ordered Ge0.625Si0.375 (Cm), +1% isotropic strain within the (001) plane by HSE06@PBE => calculated lowest direct bandgap 0.713 eV
Sc4InGaN6 (Pm) by DFT (PBEsol) => Debye characteristic temperature from elastic data 680.2 K
Cs2PbSnI6 (P4/mmm) by PET-MAD-S 1.6 (machine-learned potential) => enthalpy of formation -1.26 eV/atom
K4AsF (R-3m) by DFT (PBEsol) (remark: doubtful: the gap is so narrow that the bands may be inverted) => effective mass of electrons 0.15 m0
KGaF4 (I4/mcm), on the lattice of KAuF4 by WC => calculated lowest direct bandgap 4.451 eV
In2GaTe3, 2D slab by rSCAN => EA 3.74 eV
MoCrS2Se2 (P3m1) by DFT-LDA (remark: doubtful: the gap is so narrow that the bands may be crossed or inverted) => calculated band gap Eg 0.04 eV
ScIrSi3 (I4mm) by DFT (PBEsol) => mean density of states in a window of roughly ±0.2 eV centred on EF 0.314 states/eV per atom
CdAl2SnO6 (P-6m2) by DFT-LDA => lowest zone-center optical phonon frequency (negative if imaginary) -235.9 cm-1
NbP (P-6m2) by DFT (PBEsol) => average Fermi velocity 3.116 10⁵ m/s
NiZnInSb (P3m1), +1% biaxial strain in the (0001) plane by SevenNet-l3i5 (machine-learned potential) => mean atomic volume 20.2 A^3/atom
corundum-type Cr2O3, +2.25% [11-20] uniaxial strain by DFT (PBEsol) => average transverse strain -0.727 %
La2SbF2Cl (P4mm) by rVV10 (remark: doubtful: the gap is so narrow that the bands may be inverted) => effective mass of electrons 0.15 m0
Ti2AgCu (P4mm), +1.5% isotropic strain within the (001) plane by DFT (PBE) => mean atomic volume 16.0 A^3/atom
NaBiTe2 (P4/mmm) by MACE-MPA-0 (machine-learned potential) => enthalpy of formation -0.46 eV/atom
Mg4SiGe (P4/mmm) by revPBE => enthalpy of formation -0.21 eV/atom